formula & symmetry & system & expt. & theory & result \\
\hline
Th2N2S & I4/mmm & - & Th2N2S (Ce2O2S type, P-3m1): density = 9.04 g/cm³ (X-ray density, X-ray diffraction) & r²SCAN & density 8.809 g/cm³; mean distance to the nearest neighbour 2.536 Å; lattice constant a 3.973 Å; lattice constant c 12.52 Å; mean distance from the S site to its 22 nearest neighbours 3.704 Å \\
monoclinic TiHf₂N₃ & C2/m & -2% axial strain in the [001] direction & - & WC & volume 11 Å³ per atom \\